Compound & Space group & System & Theory & Remark & Result & experiment \\
\hline
tetragonal Sr$_{2}$SnBiP$_{2}$(110) slab & P4mm & 12.6 Å thick & DFT (r2SCAN) & - & work function 3.7 eV & - \\
hexagonal LiAg$_{3}$ & P6$_{3}$/mmc & - & DFT (PBE) & - & DOS(E$_{F}$) 0.316 states/eV per atom & - \\
hexagonal MoSeTe & P6$_{3}$mc & nanosheet, 2 ML & rev-vdW-DF2 & doubtful & electron affinity 5.0 eV & - \\
trigonal TiPBr & P3m1 & nanosheet, 5 ML & r²SCAN+D3(BJ)-ATM & doubtful & work function 4.1 eV & - \\
quartz (SiO$_{2}$) & P3$_{2}$21 & (0001) surface, 9.1 Å thick & RPBE & doubtful: it includes the strain energy of another functional's geometry & surface energy 2.2 J/m2 & SiO2 (quartz, P3121): mean surface energy = 0.78 J/m² (powder) \\
monoclinic GeSi$_{5}$N$_{8}$ & Pm & Al$_\text{Si}$ center (site 4 of 5), 1-in-10 replacement & PBE+D3 & doubtful: it includes the strain energy of another functional's geometry & substitutional energy 1.4 eV & - \\
tetragonal GaAl$_{4}$As$_{5}$(100) slab & I$\bar{4}$ & 4.5 Å thick & DFT (PBEsol) & - & electron affinity 4.6 eV & - \\
cubic Mn(311) slab & Fm$\bar{3}$m & 13.6 Å thick & DFT (PBEsol) & doubtful & electronic density of states near the Fermi level (within about 0.2 eV) 1.448 states/eV per atom & - \\
monoclinic Ti$_{4}$NbN$_{5}$ & C2/m & - & DFT (PBE) & - & cell parameter a 10.06 Å; b lattice parameter 3.026 Å; lattice constant c 7.436 Å & - \\
wurtzite GaAs & P6$_{3}$mc & - & mBJ & - & theoretical band-gap energy 1.5 eV & GaAs (zincblende, F-43m): band gap = 1.4 eV \\
dhcp Pd & P63/mmc & (10-10) surface, 9.5 Å film & DFT (PBE) & - & electronic density of states near the Fermi level (within about 0.2 eV) 2.144 states/eV per atom & - \\
Bi$_{2}$Te$_{3}$ & - & neutral V$_\text{Te}$ center (6-fold site) in a sheet, supercell of 35 atoms & DFT (PBE) & - & ionisation energy 4.6 eV & - \\